DFT results

crystal & system & functional & effective coordination number of Zr & mean bond length of Zr [Å] & effective coordination number of O & mean bond length of O [Å] \\
\hline
tetragonal (P42/nmc) ZrO2 & clamped to the polar phase's (011) plane at -3% biaxial strain, in its own lowest orientation & r²SCAN+rVV10 & 6.5 & 2.140 & 3.2 & 2.140 \\